{"formula": "caesium dinitramide", "sg": "Pca2_1", "xc": "r²SCAN shifted to the HSE06 gap", "refractive index at long wavelengths": 1.67, "electronic permittivity": 2.78, "refractive index at 589 nm": 1.71, "birefringence at long wavelengths": 0.093, "birefringence at 589 nm": 0.113, "Abbe number": 24}
{"formula": "FePoBr6", "sg": "P-1", "xc": "r²SCAN+U+rVV10 shifted to the HSE06 gap", "refractive index at long wavelengths": 2.28, "electronic permittivity": 5.22, "refractive index at 589 nm": 2.47, "birefringence at long wavelengths": 0.164, "birefringence at 589 nm": 0.180, "Abbe number": 8.1}
{"formula": "Rb3PbMg2F9", "sg": "P-3m1", "xc": "r²SCAN shifted to the HSE06 gap", "refractive index at long wavelengths": 1.53, "electronic permittivity": 2.35, "refractive index at 589 nm": 1.55, "birefringence at long wavelengths": 0.003, "birefringence at 589 nm": 0.002, "Abbe number": 58}
{"formula": "BaSn4(PO4)6", "sg": "R-3", "xc": "r²SCAN shifted to the HSE06 gap", "refractive index at long wavelengths": 1.64, "electronic permittivity": 2.68, "refractive index at 589 nm": 1.65, "birefringence at long wavelengths": 0.018, "birefringence at 589 nm": 0.018, "Abbe number": 66}
{"formula": "RbCuSbCl6", "sg": "P1", "xc": "r²SCAN+rVV10 shifted to the HSE06 gap", "refractive index at long wavelengths": 1.93, "electronic permittivity": 3.72, "refractive index at 589 nm": 2.01, "birefringence at long wavelengths": 0.158, "birefringence at 589 nm": 0.210, "onset of direct absorption at 1 per μm [eV]": 2.66}
{"formula": "Sillén X1 phase BaBiO2Br", "xc": "r²SCAN shifted to the HSE06 gap + SOC", "refractive index at long wavelengths": 2.03, "electronic permittivity": 4.13, "refractive index at 589 nm": 2.09, "birefringence at long wavelengths": 0.138, "birefringence at 589 nm": 0.156, "Abbe number": 23}
{"formula": "PbCdO3", "sg": "R-3", "xc": "r²SCAN shifted to the HSE06 gap", "refractive index at long wavelengths": 2.34, "electronic permittivity": 5.46, "refractive index at 589 nm": 2.64, "birefringence at long wavelengths": 0.074, "birefringence at 589 nm": 0.155, "onset of direct absorption at 1 per μm [eV]": 1.73}
{"formula": "YInTeSe", "sg": "R3m", "xc": "r²SCAN+rVV10 shifted to the HSE06 gap", "refractive index at long wavelengths": 3.05, "electronic permittivity": 9.31, "refractive index at 589 nm": 3.68, "birefringence at long wavelengths": 0.246, "birefringence at 589 nm": 0.498, "onset of direct absorption at 1 per μm [eV]": 2.44}
{"formula": "maricite NaMnPO4", "sg": "Pnma", "xc": "r²SCAN+U shifted to the HSE06 gap", "refractive index at long wavelengths": 1.66, "electronic permittivity": 2.76, "refractive index at 589 nm": 1.68, "birefringence at long wavelengths": 0.008, "birefringence at 589 nm": 0.009, "Abbe number": 63, "expt.": "refractive index 1.674 (natrophilite, single crystal, at 589 nm, middle principal value, natural mineral, minor Fe for Mn)"}
{"formula": "beta-gallium sesquioxide", "sg": "C2/m", "xc": "r²SCAN shifted to the HSE06 gap", "refractive index at long wavelengths": 1.86, "electronic permittivity": 3.47, "refractive index at 589 nm": 1.89, "birefringence at long wavelengths": 0.024, "birefringence at 589 nm": 0.022, "Abbe number": 43, "expt.": "refractive index 1.93, electronic permittivity 3.7 (square of refractive index)"}
{"formula": "CeOsP2", "sg": "R-3m", "xc": "r²SCAN shifted to the HSE06 gap", "refractive index at long wavelengths": 5.53, "electronic permittivity": 30.6, "refractive index at 589 nm": 4.43, "birefringence at long wavelengths": 0.990, "birefringence at 589 nm": 0.480, "onset of direct absorption at 1 per μm [eV]": 1.01}
{"formula": "AcCrMoO6", "sg": "P312", "xc": "r²SCAN+U shifted to the HSE06 gap", "refractive index at long wavelengths": 2.21, "electronic permittivity": 4.88, "refractive index at 589 nm": 2.33, "birefringence at long wavelengths": 0.098, "birefringence at 589 nm": 0.139, "Abbe number": 10}